revPBE gives FeCr2S2Se2 (C2/m) (+1.6% biaxial strain in the (001) plane) a net magnetic moment μ of 0.29 μB per atom.

HSE06 predicts that ZrTi3O8 (C222) (+2.4% shear strain between [100] and [010]) (remark: doubtful: the cells may differ in a second way, such as a distortion that only some of them made, so their differences needn't come from the stated change) has a calculated bandgap energy of 3.78 eV.

MACE-MPA-0 (machine-learned potential) predicts that Cd4S2SeTe (P3m1) (P3m1 order with 10% unlike pairs) has a volume per atom of 29.7 Å3/atom.

HSE06 gives KSrLaTeO6 (F-43m) (on the lattice of AgSrLaTeO6) a calculated direct band gap of 4.897 eV.